DFT results

crystal; system; method; remark; result
free-standing ZrO2 slab (parent phase: polar orthorhombic Pca21, orientation: (011), cation layers: 8); c as polar axis, positive polar surface decorated with F⁻ and negative one with H⁺, areal density 1 per 38 Å² each; PBEsol on r2SCAN+rVV10 geometries; "not checked against measurements; the bare film is only metastable"; ΔE per surface charge pair added by HF uptake, vs. the bare slab (negative if favorable) -3.053 eV
substrate-free HfO2 film 2 cation layers thick, cut parallel to the (001) plane of the monoclinic P21/c crystal; exchange of one O for 2 F on both faces, 2 per face per 26 Å² cell; PBEsol on r2SCAN+rVV10 geometries; "not checked against measurements; the bare film is only metastable"; reaction energy ΔEr of the pristine film with HF, releasing H2O, per O replaced by 2 F (negative if favourable) -2.316 eV
a free-standing (010) film of 6 cation layers cut from antipolar orthorhombic (Pbca) Hf0.5Zr0.5O2; indexed on a 10.0 × 5.2 × 5.1 Å cell, Hf and Zr in alternate planes, with 5 H2O taken up on each face per 51 Å² cell; one-shot HSE06 on r2SCAN+rVV10 orbitals and geometries; "the same calculation in r2SCAN+rVV10 missed its lab check; the bare film is only metastable"; E_ads per H2O on the clean slab (negative if exothermic) -1.132 eV